First-principles data

crystal	space group	theory	remark	formation energy referenced to the C2/m phases of K5AuI4 and K5AuBr4 [meV per atom]
AuK5I2Br2	#8	vdW-DF3-opt1	doubtful: it includes the strain energy of another functional's geometry	4.450